DFT-HSE06 predicts that a (101)-oriented BaHf2O6Sr surface [I-42m] (half a layer of BaO termination above O, from the bulk band edges) has a CBM depth below vacuum of 1.42 eV.

DFT-r2SCAN gives the (010) surface of SrZrO3 [Pnma] (ending in O over Zr, from the bulk band edges) a CBM depth below vacuum of 1.68 eV.

DFT-HSE06 predicts that the (001) surface of dipotassium fluorophosphate (K2PO3F) [Pnma] (K termination above 2 O, from the bulk band edges) has a CBM depth below vacuum of -0.33 eV.

DFT-HSE06 gives a (110)-oriented Ag2SiSnTe4 surface [Fmm2] (Te termination above Te and Ag2SnSi, from the bulk band edges) a CBM depth below vacuum of 4.38 eV.